{"compound": "Na8Se3S", "space_group": "Pm-3m", "method": "DFT (r2SCAN)", "average electron effective mass [m_e]": 0.28}
{"compound": "Hg3Mg3Se2S4", "space_group": "Cm, no. 8", "method": "DFT (LDA)", "average electron effective mass [m_e]": 0.10}
{"compound": "ordered AlAs0.2Sb0.8", "space_group": "Cm, no. 8", "method": "HISS+SOC", "average electron effective mass [m_e]": 0.38}
{"compound": "CdN6", "space_group": "C2, no. 5", "method": "MGGAC", "average electron effective mass [m_e]": 0.79}
{"compound": "BiSrBS4", "space_group": "C2/m, no. 12", "method": "DFT (PBEsol)", "remark": "doubtful", "average electron effective mass [m_e]": 0.41}
{"compound": "Bi4Pd4Zr3", "space_group": "I-42m, no. 121", "method": "hybrid DFT (HSE06)", "average electron effective mass [m_e]": 0.25}
{"compound": "InCd2AuS4", "space_group": "I-42m, no. 121", "method": "HISS", "average electron effective mass [m_e]": 0.16}
{"compound": "LuScTa2O8", "space_group": "C2", "method": "DFT (PBEsol)", "remark": "doubtful", "average electron effective mass [m_e]": 1.43}
{"compound": "YInSe3", "space_group": "Pnma", "method": "GAM", "average electron effective mass [m_e]": 0.31}
{"compound": "Zn2HgCdSe4", "space_group": "I-4, no. 82", "method": "r2SCAN+SOC", "average electron effective mass [m_e]": 0.08}
{"compound": "caesium silver bismuth chloride double perovskite", "space_group": "Fm-3m, no. 225", "method": "DFT (LDA)", "average electron effective mass [m_e]": 0.35}
{"compound": "RbGeH2", "space_group": "C2, no. 5", "method": "BEEF-vdW", "average electron effective mass [m_e]": 0.42}